Calculated properties

When Ag3 Cu1 (space group P4/nmm) is calculated with DFT (r2SCAN), the average volume per atom is 15.8 Å³/atom.

We ran DFT-PBEsol on a neutral vacant Se site (site 2 of 3) in a sheet of ordered HfS₀.₅Se₁.₅ (36-atom cell) (remark: doubtful) and found that its net magnetic moment of the simulation cell (spin only) is 0.330 Bohr magnetons and its maximum atom-resolved spin moment is 0.038 Bohr magnetons.